Simulation summary

Within revTPSS, Co2NiRuSi8 (P2/m) is found to have an electronic density of states near the Fermi level (within about 0.4 eV) of 0.330 states/eV per atom.
Ge6Si5Sn (P3m1) ((0001) plane strained biaxially by -3%) was studied in PBEsol, where its calculated E_gap equals 0.0 eV.
Within RPBE, ordered CsCl0.5Br0.5 (Fm-3m) is found to have an electron effective mass of 0.46 m₀.
CoFe (R-3m) was studied in PBEsol, where its E_form equals 0.1 eV atom⁻¹.
Within LAK, InScN2 (P-4m2) (on the lattice of InGaN2) is found to have a calculated lowest direct bandgap of 2.894 eV.
Within LAK, trinickel aluminide (Fm-3m) (at a pressure of 6 GPa) is found to have a calculated E_gap of 0.0 eV. As measured, Ni3Al (Cu3Au type, Pm-3m) at ambient pressure has a band gap of 0 eV (a metal, no gap).
Li2ClBr (R-3m) (+1.5% shear strain between [1-100] and [0001]) was studied in PBE, where its εs equals 17.
MnOsPtGa (R3m) was studied in PBE, where its E_form equals -0.2 eV atom⁻¹.
Within PBEsol, ordered Ba0.5Sr0.5MnO3 (Fm-3m) (remark: not the ground state; doubtful) is found to have an electronic density of states near the Fermi level (within about 0.2 eV) of 0.295 states/eV per atom and a spin polarisation near the Fermi level of 99.27 %.
Within PBE, HfN5Nb4 (I4/mmm) ([001] axis strained uniaxially by +0.75%) is found to have an average strain perpendicular to the loading direction of -0.107 %.
Within PBEsol, ordered In0.5Al0.5BN2 (R3m) is found to have a calculated E_gap of 0.8 eV.
Within PET-MAD-S 1.6 (machine-learned potential), GaAlP2 (P-4m2) (at 1.5 GPa) is found to have a cell volume per atom of 20 Å^3/atom.
Within PBE, rubidium-intercalated graphite (RbC8) ([010] axis strained uniaxially by -2.25%) is found to have a strain energy of 12.35 meV atom⁻¹ and a stress along the uniaxial loading direction (positive for tension) of -13.05 GPa.
Within PBE, GeSc2SeTe3 (Imm2) (under biaxial strain of +4.5% in the (100) plane, other dimensions fixed) is found to have a directional harmonic mean hole mass ⟨1/mh*⟩⁻¹ of 0.292 m₀, a strain energy of 31.38 meV atom⁻¹ and an average in-plane stress (tensile positive) of 3.356 GPa.
gallium(III) arsenide ((001) plane strained biaxially by -2.4%) was studied in PBE, where its calculated E_gap equals 0.3 eV. Experimentally, unstrained GaAs (sphalerite, F-43m) has a band gap of 1.43 eV (at Γ).
Within WC, ordered W0.5Mo0.5Ge0.25Si1.75 (P4mm) ((001) plane strained biaxially by -2.4%) is found to have a calculated E_gap of 0.0 eV.
AlCoNi (F-43m) was studied in PBEsol, where its electronic density of states near the Fermi level (within about 0.2 eV) equals 1.658 states/eV per atom, its mean Fermi velocity ⟨vF⟩ equals 1.661 10⁵ m/s, its spin polarisation near the Fermi level equals -71.54 % and its maximum spin magnetic moment on a single atom equals 1.306 μ_B.
Within PBE, ReO3-type scandium trifluoride is found to have a softest optical mode frequency at q = 0 (negative if unstable) of 125.4 cm^-1.
HO2Ta (P4/mmm) was studied in PBEsol, where its E_form equals -1.8 eV atom⁻¹.
orthorhombic yttrium orthoaluminate was studied in PBEsol, where its first-shell Y bond distance (max.) equals 2.579 Å.
Within PBEsol, ordered Ge0.25Si0.75C (Pmm2) (remark: without LO-TO splitting) is found to have a highest-frequency Γ mode without LO–TO splitting of 849 cm^-1.
h-boron nitride ((0001) plane strained biaxially by -2%) was studied in non-SCC DFTB+LJ (tight binding), where its electron effective mass equals 0.53 m₀.
FeO3Sb (R3c) ((0001) plane strained biaxially by +0.5%) was studied in LDA+U, where its maximum spin magnetic moment on a single atom equals 4.220 μ_B.
Within PW91, a two-dimensional (2D) nanosheet of ordered PtS0.5Se1.5 (biaxial in-plane strain ε = -1%) is found to have a calculated E_gap of 1.5 eV.